Simulation summary

## reduced-density amorphous InGaZnO₄ (ρ = 5.53 g cm⁻³), O atom (neighbours Ga at 1.85 Å (which has 4 O), Zn at 1.87 Å (3 O), Ga at 2.13 Å (5 O), In at 2.28 Å (6 O)), no defects, quench #3, broadening = 1 eV, energy calibrated to expt. ZnO peak
r2SCAN with half a core hole results
remark: not checked against measurements; a learned potential made the glass
peak cross-section of the O K-edge absorption (1st of 2 peaks): 1.08 Mb
peak cross-section of the O K-edge absorption (2nd of 2 peaks): 1.14 Mb

## cubic HfN (Fm3̄m, cubic), H bound to the Hf vacancy, H coordinated by 1 N
r2SCAN results
remark: rough, from a coarse k-mesh
relaxation volume: -1.8 Å³

## amorphous Si₃N₄ with 4.3 NH₂ and 4.3 NH per 100 Å² of surface, Mo(CO)6 adsorbed on a full inhibitor layer of methanesulfonic acid (bound by MeSO3H + NH2* → CH3SO3* + NH3; 3.4 per nm²), less one molecule per cell,, lateral cell area: 1.16 nm²
transition-state theory on r2SCAN+rVV10 results
remark: not checked against measurements; one patch of a glass that a learned potential made; the slab has a lower form; with estimated vibrations
Arrhenius activation energy of molecular desorption (250 °C): 0.58 eV
log10 of the prefactor of molecular desorption in s⁻¹ (250 °C): 16.4
log10 of the rate constant of molecular desorption in s⁻¹ (150 °C): 9.5
log10 of the rate constant of molecular desorption in s⁻¹ (250 °C): 10.8
log10 of the rate constant of molecular desorption in s⁻¹ (350 °C): 11.7

## amorphous Al2O3 with 7.2 OH per nm², carrying the product of Mo(cht)(CO)3 → Mo(cht)(CO)2* + CO, reaction Mo(cht)(CO)2* + H2 → MoH(CO)2(cht·H)*, 10 Pa gas pressure, 1.11 nm² cell
transition-state theory on r2SCAN+rVV10 results
remark: not checked against measurements; a higher saddle may lie on the way; one patch of a glass that a learned potential made; the product can fall back, so it assumes a further step that takes 1 s; the slab has a lower form; with estimated vibrations
log10 of the net rate per site in s⁻¹, ignoring competing reactions (150 °C): -17.1
log10 of the net rate per site in s⁻¹, ignoring competing reactions (250 °C): -15.8
log10 of the net rate per site in s⁻¹, ignoring competing reactions (350 °C): -14.9
log10 of the net rate per site in s⁻¹, ignoring competing reactions (450 °C): -14.3